Simulation summary

a single Mo adatom on Mo(110) with Sb in a quarter of its top layer by transition-state theory on PBEsol (remark: not checked against measurements; the added element's arrangement is assumed; the prefactor is assumed, and may be tenfold off) -> per-path rate constant for adatom exchange with a surface atom at 25 °C 190000 s⁻¹, per-path rate constant for adatom exchange with a surface atom at 100 °C 7.6e+06 s⁻¹, per-path rate constant for adatom exchange with a surface atom at 250 °C 5.6e+08 s⁻¹, per-path rate constant for adatom exchange with a surface atom at 400 °C 6.5e+09 s⁻¹